When CrPd6Ga (P4/mmm) is calculated with r²SCAN with spin–orbit coupling, the magnetocrystalline anisotropy K is 0.24 MJ/m³ and the magnetic anisotropy energy (MAE) is 0.18 meV per magnetic atom.

We ran DFT-r2SCAN on V2O5 (Cc) and found that its phonon entropy at 50 K is 11.2 J/(mol K).

When p-type conduction in Ca3Sn2O7 (Cmcm) is calculated with HSE06 with spin–orbit coupling, the 600 K Seebeck coefficient when doped to 1e+18 carriers per cubic centimeter is 729 uV/K, the 600 K Seebeck coefficient when doped to 1e+19 carriers per cubic centimeter is 530 uV/K, the 600 K Seebeck coefficient when doped to 1e+20 carriers per cubic centimeter is 334 uV/K and the 600 K Seebeck coefficient when doped to 1e+21 carriers per cubic centimeter is 158 uV/K.

When VPd2Pt (P21/m) is calculated with DFT-r2SCAN, the Néel temperature is 225 K, the Weiss temperature θ_W is -140 K and the fastest spin-wave speed is 67 km/s.

When the 193Ir Mössbauer parameters of Sc3ZrIr (C2/m) is calculated with DFT-r2SCAN, the Ir quadrupole splitting is 1.60 mm/s, the main component V_zz of the EFG tensor at Ir is 9.20 ×10²¹ V/m² and the quadrupole asymmetry parameter for iridium is 0.92.

We ran DFT-r2SCAN on the 197Au Mössbauer parameters of Y6AuSe3S2 (C2/m) and found that its Au quadrupole splitting is -0.21 mm/s, its main component V_zz of the EFG tensor at Au is -1.95 ×10²¹ V/m² and its quadrupole asymmetry parameter for gold is 0.14.

We ran DFT-HSE06 on RbLi4Cu3F12 (Im-3) and found that its computed bandgap is 0.48 eV.

We ran r²SCAN+rVV10 on AuIBr (P-1) and found that its main component V_zz of the EFG tensor at Au is 12.0 ×10²¹ V/m², its quadrupole asymmetry parameter for gold is 0.78, its Au quadrupolar coupling magnitude is 159 MHz and its highest zero-field quadrupole resonance frequency of the Au nuclei is 87.0 MHz.

We ran DFT-r2SCAN on PtIn2/Ga2AsSb(001) and found that its interfacial energy per unit area (γ_int) is 0.70 J/m².

When Au2SnTe3 (Imm2) is calculated with r²SCAN+rVV10, the main component V_zz of the EFG tensor at Au is -6.70 ×10²¹ V/m², the quadrupole asymmetry parameter for gold is 0.84, the Au quadrupolar coupling magnitude is 88.6 MHz and the highest zero-field quadrupole resonance frequency of the Au nuclei is 49.2 MHz.

We ran r²SCAN with spin–orbit coupling on Sb2S3 (P-1) and found that its carrier concentration n = p in the undoped material at 900 K is 1e+15 cm^-3.

We ran r²SCAN+rVV10 and r²SCAN on RbPrTe4 (P4/nbm) and found that its effective mass of the electron polaron is 0.54 mₑ.